DFT-r2SCAN gives Mo2Co (#140) a Mo 4d orbital occupancy per atom of 5.2, a molybdenum 4d band centre (filled states only, Fermi level at zero) of -2.61 eV, a Co 3d orbital occupancy per atom of 7.7 and a cobalt 3d band centre (filled states only, Fermi level at zero) of -2.59 eV.